Simulation summary

Task: estimate the r²SCAN result for PtCu6Au5 intermetallic in Immm.
Answer: optical absorption per unit volume of a small spherical particle in water between 400 and 700 nm 24 μm²/μm³ and optical absorption per unit volume of a small spherical particle in water between 700 and 1350 nm 3.3 μm²/μm³